Computed values

Crystal  Symmetry  Method  Remark  Mixing enthalpy with respect to C2/m TaP<sub>2</sub> and C2/m TaAs<sub>2</sub> [meV per atom]
triclinic ordered TaAs<sub>1.25</sub>P<sub>0.75</sub>  P1  optB88-vdW  doubtful: it includes the strain energy of another functional's geometry  14.31